First-principles data

Hf2Ti2Te5SSe2 (space group #1) was studied in r2SCAN+D3(BJ), where its DOS within ~0.4 eV of EF equals 0.324 states/eV per atom and its enthalpy of mixing ΔH_mix from the Cm end members HfTiS3Se and HfTiTe3Se equals 19.52 meV/atom.
Within PET-OMat-S (machine-learned potential), La2PdCu (space group #38) is found to have a compression modulus of 55 GPa.
Within rVV10, Na3TeH (space group #221) is found to have a mean atomic volume of 21.3 Å³ per atom.
Within DFT-PBEsol, the (11-20) surface of LiLuSTe (space group P3m1) (10.2 Å film) is found to have an electron affinity of 3.25 eV.
Neutral antisite tantalum on the titanium sublattice (site 3 of 3) in Ti3TaWC5 (space group #160) (40-atom cell) was studied in DFT-r2SCAN, where its mean radial displacement of the defect's first coordination shell (positive outward) equals 0.018 angstrom and its maximum displacement of a host atom from its unrelaxed position equals 0.118 angstrom.
Within BLYP, a substitutional tin impurity at the magnesium site (next to 4 In and 8 Mg) in Mg6InAl (space group #123) (1 in 24) is found to have a DOS within ~0.4 eV of EF of 0.418 states/eV per atom.
Within DFT-PBEsol, Bi substituting for Pb in PtPb2 (space group I4/mcm) (1 in 16) is found to have a substitutional energy of -0.07 eV.
Within SevenNet-0 (machine-learned potential), YCoGa (space group #189) is found to have a mean atomic volume of 17.9 Å³ per atom.
Within DFT-r2SCAN, the (100) PtAg3 surface (space group #139) (6.1 Å film) is found to have a DOS within ~0.2 eV of EF of 0.304 states/eV per atom.
Within N12, MnPd9Ni2 (space group P4/mmm) is found to have a DOS within ~0.4 eV of EF of 1.409 states/eV per atom, a spin polarisation near the Fermi level of -26.43 % and a largest local magnetic moment (spin contribution) of 3.803 μ_B.
Within DFT-PBEsol, LaPrSc2Pt4Ge4 (space group #12) is found to have a volumetric mass density of 10.45 g/cm3, a mean NN distance of 2.680 angstrom, a lattice constant a of 15.86 angstrom, a b of 4.345 angstrom, a c lattice constant of 7.550 angstrom and an angle between the a and c axes of the conventional cell of 118.4 degrees.
the (010) MgCd2Se3 surface (space group #44) (12.8 Å film) was studied in N12, where its valence band maximum below the vacuum level equals 5.71 eV.
Within DFT-r2SCAN, neutral antisite aluminum on the copper sublattice (next to 8 Al, 3 Cu and 3 Ni) in CoNi2Cu3Al6 (space group #65) (24-atom cell, from the pure elements) is found to have a formation enthalpy of 1.14 eV.
the (100) NaLiTe surface (space group #62) (11.4 Å film) was studied in TPSS, where its electron affinity equals 3.47 eV.
The (101) surface of Y2CoAl4Ge2 (space group I4/mmm) (8.0 Å film) was studied in DFT (LDA), where its DOS within ~0.2 eV of EF equals 0.631 states/eV per atom.
the (0001) CrRh3 surface (space group #194) (8.4 Å film) was studied in PBEsol+DMFT, where its calculated Eg equals 0.00 eV.